Calculated properties

InGa4P5 in Cm
functional: r²SCAN
electron effective mass: 0.31 mₑ

LiCuCl2 in P3m1
functional: PBEsol+D3(BJ)
electron effective mass: 0.33 mₑ

WMoO6 in Pmn21, atomically thin sheet, 1 ML
functional: rev-vdW-DF2
electron effective mass: 0.50 mₑ

WMo3Te2S6 in Pm
functional: PW91
remark: doubtful
electron effective mass: 0.65 mₑ